First-principles data

With r2SCAN+rVV10, we obtain for Sr2Ni2In3Sn3 in C2, No. 5 a ΔHf of -0.45 eV/atom. Calculations on AlGa5N6 in R3, No. 146 with r2SCAN yield an elastic constant C13 of 97.56 GPa, an elastic constant C33 of 397.2 GPa, an elastic constant C44 of 99.64 GPa, a Hill-averaged Poisson ratio of 0.257, an empirically estimated Vickers hardness of 17.46 GPa and a polycrystalline P-wave velocity of 7.911 km/s. Calculations on NiInSn in Ima2, No. 46 with PET-OMat-S (machine-learned potential) (remark: doubtful: the cell and its end members may not have kept one structure) yield a formation energy referenced to the I4/mcm phases of NiIn2 and NiSn2 of -8.574 meV atom⁻¹. Calculations on MgAsSe3 in R-3, No. 148 with HSE06+D3 yield a V/N of 25.3 Å^3/atom.